## Zn_W in a-W36Si14N50, averaged over sites
PBEsol on r2SCAN geometries results
remark: not checked against measurements; a learned potential made the glass; the glass settled further at some sites
E_sub with μ_Zn and μ_W set to the bulk elements: 0.24 eV